Calculations on the hydrogen-containing Σ = 13 (431)[-111] symmetrical tilt boundary in body-centred cubic Mo (interstitially segregated, 0.99 solute atoms per square nanometre) with PBEsol + Landauer transport (remark: the same calculation in r2SCAN missed its lab check on pure metals' clean boundaries; may not be converged) yield a solute-induced increase in specific grain boundary resistance of -0.012 fΩ m², an areal resistance of 0.758 fΩ m², a mean probability of electron backscattering at the interface of 48.2 % and an area-normalized Landauer conductance of 0.6357 ×10¹⁵ S/m².